Within vdW-DF2, a neutral Se vacancy (site 3 of 4) in Pb7SnSe8 (P-1) (32-atom cell, from the pure elements) (remark: doubtful: it includes the strain energy of another functional's geometry) is found to have a formation energy E_f of 1.71 eV.
Within HSE06 hybrid DFT, neutral v_Al (site 2 of 3) in ordered Sc0.5Al0.5N (P4mm, #99) (48-atom host supercell, chemical potentials taken from the elemental phases) (remark: doubtful: it includes the strain energy of another functional's geometry) is found to have a formation energy E_f of 8.98 eV.
Within MACE-MPA-0+D3(BJ) (machine-learned potential), a neutral As vacancy (next to 3 W) in WMoAs2Br2 (P3m1) (24-atom cell, from the pure elements) is found to have a formation energy E_f of 1.20 eV.
Within GGA-PBEsol, neutral C_i in tricopper silicide (Cu3Si) (C2/m, #12) (in the copper-rich limit, using a cell of 32 atoms) is found to have a formation energy E_f of 2.78 eV.
Neutral v_Au in Rb2KAu3Bi2 (R-3m, #166) (32-atom host supercell, chemical potentials taken from the elemental phases) was studied in MACE-MPA-0+D3(BJ) (machine-learned potential), where its formation energy E_f equals 0.52 eV.
Neutral v_Nb (site 4 of 6) in Nb13Au3 (Pmmm, #47) (in the niobium-rich limit, using a cell of 32 atoms) was studied in GGA-PBEsol, where its formation energy E_f equals 2.91 eV.
Neutral Li_i in Mg2Cd3Se2Te3 (Cm, #8) (30-atom host supercell, chemical potentials taken from the elemental phases) was studied in optB88-vdW (remark: doubtful: it includes the strain energy of another functional's geometry), where its formation energy E_f equals 0.08 eV.
Within SevenNet-0 (machine-learned potential), neutral Hf_i in Li2CaHfF8 (I-4, #82) (24-atom host supercell, chemical potentials taken from the elemental phases) is found to have a formation energy E_f of 6.16 eV.
Within MACE-MPA-0 (machine-learned potential), neutral v_O (site 2 of 3) in alpha-EuB3O6 (40-atom host supercell, chemical potentials taken from the elemental phases) is found to have a formation energy E_f of 1.48 eV.
A neutral S-on-Se antisite (site 1 of 4) in ZrSSe (P3m1) (36-atom cell, from the pure elements) was studied in HSE06+D3(BJ) (remark: doubtful: it includes the strain energy of another functional's geometry), where its formation energy E_f equals -0.37 eV.
Within PET-OMAD-S (machine-learned potential), neutral Ga_As (site 1 of 2) in Ga6NP3As2 (Pm, #6) (24-atom host supercell, chemical potentials taken from the elemental phases) is found to have a formation energy E_f of 1.84 eV.
Within r2SCAN+rVV10, neutral v_Na (site 2 of 2) in Na2CdSnCl6 (R3, #146) (40-atom host supercell, chemical potentials taken from the elemental phases) is found to have a formation energy E_f of 4.02 eV.
Neutral Cd_Hg (site 1 of 2) in CdHg2Zn3Te6 (Pm, #6) (24-atom host supercell, chemical potentials taken from the elemental phases) was studied in MACE-MPA-0 (machine-learned potential), where its formation energy E_f equals -0.61 eV.
Within GGA-PBEsol, neutral v_Zr (site 2 of 3) in Zr6CrN7 (R-3m, #166) (42-atom host supercell, chemical potentials taken from the elemental phases) (remark: doubtful: it relaxed to a cell whose proportions differ from the given one's by over 8%) is found to have a formation energy E_f of 3.51 eV.
Within GGA-PBEsol, neutral v_S (site 3 of 3) in ordered CdS0.375Se0.625 (P3m1, #156) (48-atom host supercell, chemical potentials taken from the elemental phases) is found to have a formation energy E_f of 2.78 eV.
Within PET-OMat-S (machine-learned potential), a neutral Hf vacancy (next to 2 B and 4 C) in Hf4BC3 (Pm-3m) (32-atom cell, from the pure elements) is found to have a formation energy E_f of 8.50 eV.
Neutral Sn_In in MnIn2SnO6 (R-3, #148) (30-atom host supercell, chemical potentials taken from the elemental phases) was studied in r2SCAN meta-GGA (remark: not the ground state), where its formation energy E_f equals 1.36 eV.
Within MACE-MPA-0 (machine-learned potential), neutral Au_Pd (next to 2 Au and 10 Pd) in Pd7Au2 (P-31m, #162) (in the gold-rich limit, using a cell of 27 atoms) is found to have a formation energy E_f of -0.20 eV.
Within r2SCAN+D3(BJ), neutral Pt_Zn (next to 8 La) in La6PtZn5 (C2/m, #12) (36-atom host supercell, chemical potentials taken from the elemental phases) is found to have a formation energy E_f of -1.87 eV.
Within vdW-DF2, a neutral Cd vacancy (site 1 of 3) in Cd3Zn2S4Te (Imm2) (30-atom cell, from the pure elements) (remark: doubtful: it includes the strain energy of another functional's geometry) is found to have a formation energy E_f of 1.28 eV.
Within AM05, neutral O_i in In3Al3As4Sb2 (Cm, #8) (36-atom host supercell, chemical potentials taken from the elemental phases) (remark: doubtful: it includes the strain energy of another functional's geometry) is found to have a formation energy E_f of -1.77 eV.
Neutral v_Zr (site 3 of 3) in Zr3Ta5C8 (Cm, #8) (48-atom host supercell, chemical potentials taken from the elemental phases) was studied in MACE-MPA-0 (machine-learned potential), where its formation energy E_f equals 6.48 eV.
A neutral La vacancy (site 2 of 3) in La5As4Bi (R-3m) (40-atom cell, from the pure elements) was studied in GGA-PBEsol, where its formation energy E_f equals 5.51 eV.
Within SevenNet-0 (machine-learned potential), neutral O_i in Pb2Cd2SSe3 (P1, #1) (32-atom host supercell, chemical potentials taken from the elemental phases) is found to have a formation energy E_f of -0.38 eV.
Within HSE06+D3(BJ), neutral v_S (site 1 of 3) in Zr2TiS6 (P-3m1, #164) (36-atom host supercell, chemical potentials taken from the elemental phases) (remark: doubtful: it includes the strain energy of another functional's geometry) is found to have a formation energy E_f of 2.52 eV.
Within r2SCAN meta-GGA, neutral Rh_Mo in MoRh7 (Fm-3m, #225) (in the molybdenum-rich limit, using a cell of 32 atoms) is found to have a formation energy E_f of 0.68 eV.
Within PET-OMat-S (machine-learned potential), neutral Sb_i in ordered InAs0.25Sb0.75 (Pm, #6) (32-atom host supercell, chemical potentials taken from the elemental phases) is found to have a formation energy E_f of 1.89 eV.
Neutral v_N (site 2 of 2) in Zr8In2C3N3 (P-3m1, #164) (48-atom host supercell, chemical potentials taken from the elemental phases) was studied in optB88-vdW (remark: doubtful: it includes the strain energy of another functional's geometry), where its formation energy E_f equals 4.86 eV.
A neutral Al-on-In antisite in In2Al3N5 (I-4m2) (50-atom cell, from the pure elements) was studied in r2SCAN meta-GGA, where its formation energy E_f equals -3.04 eV.
Neutral v_Cu in LuCu2O4 (I41/a, #88) (28-atom host supercell, chemical potentials taken from the elemental phases) was studied in MACE-MPA-0 (machine-learned potential), where its formation energy E_f equals 2.29 eV.
Within HSE06 hybrid DFT, a neutral F vacancy (site 4 of 4) in TlCdZrF7 (Cmcm) (40-atom cell, from the pure elements) (remark: doubtful: it includes the strain energy of another functional's geometry) is found to have a formation energy E_f of 5.40 eV.
Neutral v_Te in Rb2NaLiTe2 (P-4m2, #115) (24-atom host supercell, chemical potentials taken from the elemental phases) was studied in r2SCAN meta-GGA, where its formation energy E_f equals 4.32 eV.